Calculated properties

TaVMoC2 (R3m) / r²SCAN+SOC / formation energy from the elements: -0.47 eV atom⁻¹
Ni2Zr3Ge4 (C2/m) / r²SCAN+rVV10 (remark: doubtful: it includes the strain energy of another functional's geometry) / formation energy from the elements: -0.73 eV atom⁻¹